- CHf₂Sb (P6₃/mmc, hexagonal), (112̄0) facet, 5.1 Å film: rev-vdW-DF2 work function 4.13 eV
- GeHf₂Nb (P4/mmm, tetragonal): MACE-MPA-0 (machine-learned potential) bulk modulus 148 GPa